DFT results

Crystal; Symmetry; System; Theory; Remark; ΔE_sub [eV]
Co4Al13; Pnnm; Hg substituting for Al (site 8 of 15), 1 in 78; SOGGA11; doubtful: it includes the strain energy of another functional's geometry; 0.76